Simulation summary

[r²SCAN+SOC] AlBa3HO4 (Pnma, no. 62): valence-band spin-splitting energy = 0.00 meV, coefficient α of the SOC-induced valence-band spin splitting = 0.00 eV Å, spin splitting of the conduction band = 0.00 meV, linear spin-splitting coefficient of the conduction band = 0.00 eV Å
[r2SCAN] Y3S2 (R-3m, no. 166): Im ε_inter at ħω = 0.5 eV = 39, Im ε_inter at ħω = 0.75 eV = 31, Im ε_inter at ħω = 1 eV = 32, Im ε_inter at ħω = 1.25 eV = 22, Im ε_inter at ħω = 1.5 eV = 15, Im ε_inter at ħω = 2 eV = 10
[r2SCAN] Nb3Si2 (P4/mbm, no. 127): shear modulus G = 122 GPa, Young's modulus = 305 GPa, Poisson ratio (ν) = 0.25, mass per unit volume = 7.01 g cm⁻³, K = 203 GPa, A_U = 0.08
[r2SCAN] SnCu5Ge (P4/mmm, no. 123): orbital-resolved DOS at E_F for Cu 3d (eV⁻¹ per Cu atom) = 0.11, orbital-resolved DOS at E_F for Sn 5s (eV⁻¹ per Sn atom) = 0.071, orbital-resolved DOS at E_F for Sn 5p (eV⁻¹ per Sn atom) = 0.47, orbital-resolved DOS at E_F for Ge 4s (eV⁻¹ per Ge atom) = 0.045, orbital-resolved DOS at E_F for Ge 4p (eV⁻¹ per Ge atom) = 0.47
[r²SCAN+rVV10] PaScCl6 (C2/m, no. 12): magnitude of the spin contribution to the scandium magnetic moment in the presence of SOC = 0.34 Bohr magnetons, magnitude of the spin contribution to the protactinium magnetic moment in the presence of SOC = 1.16 Bohr magnetons
[r2SCAN] ZnTi3C (C2/m, no. 12): g(E_F) = 0.52 per eV per atom
[r2SCAN] ZnPd5Sc3 (P6_3/mcm, no. 193): plasma energy = 4.50 eV, v_F,rms = 5.27 ×10⁵ m/s, interconnect figure of merit ρλ = 13.3 ×10⁻¹⁶ Ω m², minimum plasma frequency = 4.46 eV, largest principal plasma frequency = 4.57 eV, product of bulk resistivity and mean free path (ρ_0λ) along the optimal axis = 13.1 ×10⁻¹⁶ Ω m²
[r²SCAN+rVV10] C10H8MnN6O4S2 (P-1, no. 2): electron effective mass at 17° from [1−1−1] = 1.9 m0, electron effective mass m_e* (22° off the b-axis) = 2.7 m0, electron effective mass at 15° from [101] = 7.3 m0
[r2SCAN] AuAs3 (Pmm2, no. 25): calculated band-gap energy = 0.00 eV
[r2SCAN] ZnCu4Ca (F-43m, no. 216): Im ε_inter at ħω = 3 eV = 9.4, Im ε_inter at ħω = 5 eV = 3.8
[r2SCAN] Ga2Pt3PdLa2 (P3m1, no. 156): occupation n_5d per La atom = 2.0, occupied La 5d band center relative to the Fermi level = -2.89 eV, occupation n_4f per La atom = 0.2, occupied La 4f band center relative to the Fermi level = -2.41 eV, occupation n_4d per Pd atom = 9.3, occupied Pd 4d band center relative to the Fermi level = -3.28 eV
[r2SCAN] SnPd4Se8 (F-43m, no. 216): L* value = 74, CIE a* = -7, colour coordinate b* = 7, C*_ab = 10
[r²SCAN+U shifted to the HSE06 gap] NiAg4F6 (P4/mnc, no. 128): zero-frequency electronic refractive index = 1.77, ε_∞ = 3.15, real part of the complex refractive index at 589 nm = 1.81, Δn(λ → ∞) = 0.028, Δn(589 nm) = 0.030, lowest photon energy with direct absorption coefficient α_dir ≥ 1 μm⁻¹ = 3.48 eV
[r2SCAN] MgPd2 (I4/mmm): small-sphere absorption in water over the 400–700 nm range = 24 μm²/μm³, small-sphere absorption in water over the 700–1350 nm range = 6.8 μm²/μm³
[r2SCAN] Au2Pd2Ca7 (Imm2, no. 44): elastic tensor component C11 = 57.4 GPa, elastic tensor component C12 = 35.4 GPa, elastic tensor component C13 = 34.4 GPa, elastic tensor component C22 = 57.0 GPa, elastic tensor component C23 = 25.8 GPa, elastic tensor component C33 = 59.2 GPa
[r2SCAN] AlInV4N2 (P-6m2, no. 187) (remark: metallic, and in good metals electrons carry most of the heat): Pugh ratio (K/G) = 1.42, longitudinal wave speed c_L = 7.07 km s⁻¹, transverse elastic wave velocity v_t = 4.26 km s⁻¹, mean sound velocity v_m = 4.71 km s⁻¹, Debye temperature θ_D = 605 K, minimum phonon thermal conductivity = 1.6 W/mK
[r²SCAN+U] NpInSr2O6 (P2_1/c, no. 14): NN Np–O separation = 2.12 angstrom, NN In–O separation = 2.16 angstrom, NN Sr–O separation = 2.51 angstrom
[r2SCAN] LaNi2 (I41/amd): saturation magnetization = 0.042 T, Fermi-level spin polarization = -13 %
[r2SCAN] In4La3Ca (P4/mmm, no. 123): Im ε_inter at ħω = 0.5 eV = 41, Im ε_inter at ħω = 0.75 eV = 38, Im ε_inter at ħω = 1 eV = 36, Im ε_inter at ħω = 1.25 eV = 29, Im ε_inter at ħω = 1.5 eV = 28, Im ε_inter at ħω = 2 eV = 23
[r2SCAN] Ga6InCa (Pmm2, no. 25): L* value = 90, CIE a* = -1, colour coordinate b* = 2, C*_ab = 2
[r2SCAN] CrNbB4 (P6/mmm, no. 191): L* value = 78, CIE a* = 5, colour coordinate b* = 4, C*_ab = 6
[HSE06] Na2Se2 (sodium diselenide) (P-62m, no. 189): calculated band-gap energy = 0.82 eV
[r2SCAN] Co2Mn3 (R-3m, no. 166): L* value = 79, CIE a* = 1, colour coordinate b* = -1, C*_ab = 2
[r²SCAN+rVV10] C16H16O2S (P-1, no. 2): formation energy per atom = -0.16 eV per atom